DFT results

SiH3SiH(a) → SiH3(a) + SiH(a) at the Si-terminated CoSi2(111) surface was studied in rev-vdW-DF2 (remark: not checked against measurements), where its ΔE of reaction with adsorbates at infinite separation equals -0.66 eV.